crystal & system & theory & remark & adsorption energy before reaction (negative if bound) [eV] & reaction energy (from the separated reactants to the product) [eV] \\
\hline
clean GaN(10-10) & reaction Al(CH3)3(g) → Al(CH3)2* + CH3* (dissociative adsorption; Al(CH3)2 goes to the N atom and CH3 to the Ga atom) at two top atoms that face each other across a trough (bare Ga and bare N), 1.32 nm² cell & HSE06-D3(BJ)//r²SCAN+rVV10 & not checked against measurements & -2.29 & -2.60 \\